With r2SCAN meta-GGA, we obtain for Pt5Au3 (Cmmm) a G of 42.1 GPa, an elastic modulus (E) of 119 GPa, a Poisson's ratio ν of 0.41, a ρ of 20.2 g/cm^3, a K of 221 GPa and a universal anisotropy factor AU of 0.97.